Computed values

HfFePtAl (F-43m) by AM05 → D(E) averaged from about 0.4 eV below to about 0.4 eV above EF 0.566 states/eV per atom, spin polarization near the Fermi level 29.92 %, largest on-site spin moment 1.062 Bohr magnetons
Sc5Pd4Ge6 (C2/m), neutral Ne interstitial, 30-atom cell by BEEF-vdW → D(E) averaged from about 0.4 eV below to about 0.4 eV above EF 0.351 states/eV per atom